Simulation summary

Formula & System & Functional & Remark & avg. bond length (stretching bonds) [angstrom] \\
\hline
(101)-oriented alpha-cristobalite SiO$_2$ with 4.9 Q3 Si-OH surface sites per nm² & band of the O-H stretch of OH bonded to Si (one mode per cell) at the reacting site after the step O-H* + HfCp2Cl2 → O-Hf(C5H5)2Cl* + HCl, 1.6 nm² supercell & DFT-PBEsol & the product may have lower forms & 0.973 \\